Computed values

At the PBEsol level, Au3Cu3Pt2 (Pm) (Pm ordering, 33% unlike pairs) shows a ΔEf of -0.03 eV/atom. According to LAK, D022 Al3Ta has a ΔEf of -0.37 eV/atom. Measurements on it find a formation enthalpy of -0.247 eV/atom (298 K, Knudsen effusion mass spectrometry). At the LDA level, Mo2WV2 (R-3m) (remark: doubtful: it includes the strain energy of another functional's geometry) shows a ΔEf of -0.11 eV/atom. At the r2SCAN level, YKO2 (P63/mmc) shows a ΔEf of -3.07 eV/atom. At the rev-vdW-DF2 level, Ti4SiC5 (R3m) shows a ΔEf of 0.13 eV/atom. According to LAK, BiInRb2I6 (Fm-3m) (remark: doubtful: it includes the strain energy of another functional's geometry) has a ΔEf of -1.12 eV/atom. According to MS2, ZnCu2SiS2Se2 (Fmm2) (remark: doubtful: it includes the strain energy of another functional's geometry) has a ΔEf of -0.41 eV/atom. At the HSE06 level, ZnHg2BeTe4 (R3m) shows a ΔEf of -0.35 eV/atom. According to rev-vdW-DF2, LiSbO2 (P4/nmm) has a ΔEf of -1.64 eV/atom. At the MACE-MPA-0 (machine-learned potential) level, CdZnSr4Ge4O2S12 (P-4) shows a ΔEf of -1.26 eV/atom. At the PBEsol level, WTiNa2N4 (I-4) shows a ΔEf of -0.83 eV/atom. At the LDA level, PbGe2SeTe2 (Immm) (remark: doubtful: it includes the strain energy of another functional's geometry) shows a ΔEf of -0.18 eV/atom. According to PBEsol, SnSbSe2 (P21/m) has a ΔEf of -0.25 eV/atom. At the PBEsol level, PbInAlMgO6 (R3) shows a ΔEf of -2.01 eV/atom. At the SOGGA11 level, AlPtCuTi (F-43m) shows a ΔEf of -0.76 eV/atom. According to HSE06, ReHfSe3Te (P3m1) (remark: doubtful: it includes the strain energy of another functional's geometry) has a ΔEf of -0.70 eV/atom. According to r2SCAN+D3(BJ), CH3SnNO (Pnma) has a ΔEf of -0.16 eV/atom. At the SevenNet-l3i5 (machine-learned potential) level, ScMnGe (P-62m) shows a ΔEf of -0.60 eV/atom. According to PET-OMAD-S (machine-learned potential), Sn2GeSi (P-6m2) has a ΔEf of 0.08 eV/atom. At the LAK level, Al2Ga5Sb7 (I-4m2) (remark: doubtful: it includes the strain energy of another functional's geometry) shows a ΔEf of -0.26 eV/atom. According to vdW-DF2, Ni4Ru (Immm) has a ΔEf of 0.06 eV/atom. At the MS1 level, Y2STeH2 (P-3m1) shows a ΔEf of -1.44 eV/atom. At the HSE06 level, InNb2O6 (C2/m) (remark: doubtful: it includes the strain energy of another functional's geometry) shows a ΔEf of -2.39 eV/atom. According to WC, Zr3PtNiAgAl3 (P-6) (remark: doubtful: it includes the strain energy of another functional's geometry) has a ΔEf of -0.68 eV/atom.